crystal & symmetry & case & functional & energy relative to the unstrained cell [meV/atom] & uniaxial stress, positive in tension [GPa] \\
\hline
ordered Hf$_{0.25}$Ti$_{0.25}$Zr$_{0.5}$O$_{2}$ & P$\bar{4}$2m, tetragonal & uniaxial [001] strain of +3%, laterally clamped & PET-MAD-S 1.6 (machine-learned potential) & 9.398 & 8.363 \\